{"formula": "gas-phase dissociative ionization e⁻ + InEt2Cl → InEt2 + Cl⁺ + 2 e⁻", "xc": "ωB97M-V//ωB97X-D3(BJ)", "remark": "not checked against measurements", "thermodynamic energy threshold E_thr at 0 K [eV]": 17.37}
{"formula": "process e⁻ + P(NCO)3 → P(NCO)2⁻ + NCO (DEA, gas phase)", "xc": "r2SCAN-D4//ωB97X-D3(BJ)", "remark": "not checked against measurements", "thermodynamic energy threshold E_thr at 0 K [eV]": 1.90}
{"formula": "gas-phase electron-impact dissociative ionization e + GeH3(NH2) → GeH2(NH2)⁺ + H + 2e", "xc": "PBE0-D3(BJ)//ωB97X-D3(BJ)", "remark": "not checked against measurements", "thermodynamic energy threshold E_thr at 0 K [eV]": 10.17}
{"formula": "the gas-phase dissociative electron attachment e⁻ + MnO2 → MnO + O⁻", "xc": "r2SCAN-D4//ωB97X-D3(BJ)", "remark": "not checked against measurements", "thermodynamic energy threshold E_thr at 0 K [eV]": 3.19}